DFT results

ordered W0.5Mo0.5Ge(11-20) slab [P-6m2], film 11.1 angstroms in thickness / LDA (remark: doubtful: it includes the strain energy of another functional's geometry) / surface formation energy 2.44 J m-2
ordered Ge1.75Si0.25C [P3m1], neutral germanium-site vacancy (site 2 of 7), periodic cell with 36 atoms / PBEsol / DOS near E_F (about ±0.4 eV) 0.154 states/eV per atom
ordered TiTa0.5Nb0.5Co2Al2 [Cm] / r²SCAN / DOS near E_F (about ±0.4 eV) 0.617 states/eV per atom / enthalpy of mixing ΔH_mix from the Amm2 end members TiTaCo2Al2 and TiNbCo2Al2 -0.224 meV per atom
PoSe3 [Im-3m] / RPA@r²SCAN / alloy formation energy referenced to the Pm-3m phases of polonium and selenium -21.85 meV per atom
CuZn2P2O8 [P-1] / r²SCAN+D3(BJ) / calculated E_gap 1.66 eV
2H-MoSe2 [P63/mmc], Y substituting for Mo, 1 in 8 / rVV10 / ΔE_sub 0.28 eV
NbZr3HfN5 [I4mm] / r²SCAN / a 3.202 Å / lattice constant c 22.84 Å / volumetric mass density 8.723 g cm⁻³ / average distance from each atom to its closest neighbor 2.244 Å / smallest interatomic separation 2.178 Å
ilmenite-type sodium manganese trichloride, neutral chlorine-site vacancy, periodic cell with 30 atoms / AM05 / net spin magnetization integrated over the cell 29 μ_B / highest spin magnetic moment among all atomic sites 4.468 μ_B
cubic antiperovskite AlLa3N / r²SCAN / DOS near E_F (about ±0.4 eV) 0.519 states/eV per atom
Ga4Ti2Sc [I4/mmm], neutral scandium-on-gallium antisite, 28-atom cell, μ_i = μ_i(pure element) / PBEsol / ΔE_f 1.48 eV
WMo3S6Se2 [Imm2], neutral Se vacancy, 24-atom cell, from the pure elements / rVV10 / ΔE_f 2.66 eV
Pt5Ru3 [P4/mmm] / r²SCAN / DOS near E_F (about ±0.2 eV) 1.262 states/eV per atom
GaAg2Ca(10-10) slab [R-3m], film 7.8 angstroms in thickness / HISS / calculated E_gap 0.00 eV
Cu2Nb [P6/mmm], hafnium-for-niobium substitution, 1 in every 12 substituted / PBEsol (remark: doubtful) / DOS near E_F (about ±0.4 eV) 0.304 states/eV per atom
Sn2Au2LaBa(11-20) slab [P-3m1], film 4.8 angstroms in thickness / vdW-DF-C09 / work function Φ 3.08 eV
AlIn2As3(100) slab [C2], film 12.6 angstroms in thickness / r²SCAN / valence band maximum below the vacuum level 5.29 eV
Cu2ZrS3, neutral Cu-on-S antisite (next to 3 Cu and 1 Zr) in a sheet, 36-atom cell / HISS / calculated width of the largest electronic gap close to E_F 1.427 eV / calculated electronic gap between occupied and empty levels 0.736 eV / net spin magnetization integrated over the cell 1 μ_B / highest spin magnetic moment among all atomic sites 0.415 μ_B
Ru2O5(100) slab [C2/m], film 7.7 angstroms in thickness / BEEF-vdW / DOS near E_F (about ±0.2 eV) 0.624 states/eV per atom
Ga2CuIr2FeHf2 [P-4m2], neutral iridium-site vacancy (site 1 of 2), periodic cell with 32 atoms / r²SCAN+rVV10 / DOS near E_F (about ±0.4 eV) 0.488 states/eV per atom / degree of spin polarisation around E_F 8.15 % / net spin magnetization integrated over the cell 2.998 μ_B / highest spin magnetic moment among all atomic sites 1.381 μ_B
Ni9Fe2As [P4/mmm] / PBEsol+DMFT / largest long-lived d-shell local moment in the paramagnetic state 2.547 μ_B / largest instantaneous d-shell magnetic moment 2.763 μ_B
WSiO4 [I41md] / SOGGA / ΔE_f -2.16 eV atom⁻¹
VTaMgO6 [Cm] / HSE06 (remark: doubtful) / direction-averaged hole mass m_h (harmonic mean) 1.968 m₀
BiSnAuPd(11-20) slab [P3m1], film 6.4 angstroms in thickness / r²SCAN / work function Φ 4.44 eV
SnPd3(100) slab [I4/mmm], film 8.1 angstroms in thickness / rev-vdW-DF2 / work function Φ 4.86 eV
Sc3Zr5N8 [R-3m], neutral Zr vacancy (site 2 of 3), 32-atom cell / HSE06 / DOS near E_F (about ±0.4 eV) 0.181 states/eV per atom
alpha-Cu3V2O8 [P-1], Sb substituting for V, 1 in 4 / r²SCAN / highest spin magnetic moment among all atomic sites 0.696 μ_B
ordered InGaS1.5Te1.5, selenium-for-sulfur substitution (site 1 of 3) in a sheet, 1 in every 6 substituted / vdW-DF2 / calculated width of the largest electronic gap close to E_F 0.298 eV / calculated electronic gap between occupied and empty levels 0.298 eV
PtCo4Ir2 [Imm2] / LDA / DOS near E_F (about ±0.2 eV) 1.371 states/eV per atom / degree of spin polarisation around E_F -9.85 % / highest spin magnetic moment among all atomic sites 1.444 μ_B
CuK4RbSb2(10-10) slab [R-3m], film 8.5 angstroms in thickness / r²SCAN / surface formation energy 0.38 J m-2
Al4NiRhIr2 [P4mm], neutral iridium-on-nickel antisite, 32-atom cell, μ_i = μ_i(pure element) / LDA (remark: doubtful: it includes the strain energy of another functional's geometry) / ΔE_f -0.60 eV
MoTi2C3(001) slab [Pnma], film 13.7 angstroms in thickness / LDA / work function Φ 4.45 eV
Pt3Mg2Si [R-3m], neutral magnesium-on-silicon antisite, 24-atom cell, μ_i = μ_i(pure element) / vdW-DF3-opt2 / ΔE_f 0.53 eV